First-principles data

Formula & Space group & Theory & V/N [Å^3/atom] \\
\hline
LiNbO3-type MgSnO₃ & - & rigid-ion Morse (force field) & 11.2 \\
Sr₂Pd₂Ga & Fdd2, No. 43 & DFT-PBEsol & 23.5 \\